At the r2SCAN-D4//ωB97X-D3(BJ) level, the gas-phase formation of Al(C₂H₅)(NH₂)₂ and C₂H₆ from Al(C₂H₅)₂(NH₂) and NH₃ by protonolysis (remark: the same calculation in ωB97M-V missed its lab check on activation energies) shows an activation enthalpy at 298 K (from separated reactants, singlet path) of 14.0 kJ/mol. According to rev-vdW-DF2, the reaction Ir(MeCp)(cod)* → Ir(cyclo[CCH2CH2CHCHCH2CH2CH])(MeCp)* + H* on Ir(111) precovered with 5.6 CO per nm² (1.61 nm² cell, cod: 1,5-cyclooctadiene) (remark: this method missed its lab check on clean surfaces' barriers; the clean surface's value is doubtful) has an energy of the transition state less that on the clean surface, both relative to the gas of 0.53 eV. According to PBE0-D3(BJ)//ωB97X-D3(BJ), the product complex of the gas-phase ligand exchange Ru(CH3)Cp(CO)2 + AlCl3 → RuCpCl(CO)2 + Al(CH3)Cl2 (spin multiplicity 1) (remark: not checked against measurements) has an enthalpy at 298 K relative to the separated reactants of -69.1 kJ/mol. According to r2SCAN+rVV10, polar orthorhombic (Pca21) HfO2 with Al on 6.25% of the cation sites and H on 3.12% of the anion sites (stress-free, one quasi-random Hf30Al2O62H2 cell) has a volume per cation site of 32.67 Å³ and a mean polar displacement of the anions from their fluorite sites of 0.259 Å. According to rev-vdW-DF2, splitting of CCCHCHCO* into co-products CHCHCC* and CO* on the (100) face of rhodium has a C-C distance in the transition state (breaking bond) of 1.75 Å, a magnitude of the transition state's imaginary frequency (rigid slab) of 367 cm-1, a net Bader charge on the adsorbate in the transition state of -0.72 e and a zero-point correction to the forward barrier of -0.05 eV. According to r2SCAN+rVV10//rev-vdW-DF2, the elementary step Si₃H₈* → SiH₃SiH₂SiH₂* + H* on NbSi₂(101̄2) (Si termination) with N(CH₃)₂ pre-adsorbed at 3.9 per nm² (simulation cell of 1.53 nm² in the surface plane) (remark: the same calculation in rev-vdW-DF2 missed its lab check on clean surfaces' barriers; the surface itself rearranges; the layer rearranges into a higher form than its reference, and a lower one may exist; it binds differently on the clean surface; the top lies below the separated reactants or products) has an energy of the transition state less that on the clean surface, both relative to the gas of 1.03 eV. According to r2SCAN on r2SCAN+rVV10 geometries, a surface Ta atom (bonded to 5 N, and to I of the adsorbate; 0.5 Å below the adsorbate-free surface's top heavy atom; one of 4 alike) beside intact adsorbed HfI4 on clean c-TaN(100) with a distorted structure (θ = 0.65 nm⁻²) (remark: the thin slab distorts; the surface is metastable, as it has a lower form) has a Bader charge of Ta (ground state) of 1.69 e, a Bader charge of Ta (with the core hole, counting its charge) of 1.19 e and a range of the initial-state Ta 4f7/2 shifts over the like atoms (highest less lowest) of 0.12 eV. At the r2SCAN level, an O atom (bonded to 2 Ga and 1 Zn; 3.40 Å from the defect) at interstitial H (charge -1; as a hydroxyl; nearest metals Ga at 2.4 Å, Zn at 2.6 Å, In at 3.0 Å, Ga at 3.1 Å and Ga at 3.5 Å) in a-InGaZnO (In:Ga:Zn = 1:2:1) (remark: such values missed their lab check; a learned potential made the glass; it may ionize in a larger cell; metals trap two of the electrons, and in HSE06 such forms are almost never as stable as charge +1; the sign means little, as η is near 1) shows a quadrupole coupling C_Q of ¹⁷O of -5.19 MHz and a field-gradient asymmetry η of 0.97.